Calculated properties

At the r²SCAN level, Pd substituting for Au (site 1 of 2) in AuAg2 in P-62m (1 in 9) shows a unit cell dimension a of 8.041 angstrom, a unit-cell edge length c of 2.809 angstrom, a mean dopant–neighbour distance over the 11 closest atoms of 2.828 angstrom and a volume change per atom of -0.655 %.